First-principles data

[DFT-PBEsol] Y3PSbAs (space group P4/mmm, tetragonal), 1/1 superlattice (remark: doubtful: the k-mesh, or the interpolation on it, may be too coarse): D(E) averaged from about 0.4 eV below to about 0.4 eV above E_F = 0.130 states/eV per atom
[BEEF-vdW] PtPdZrGe2 (space group I-4m2, tetragonal): D(E) averaged from about 0.4 eV below to about 0.4 eV above E_F = 0.590 states/eV per atom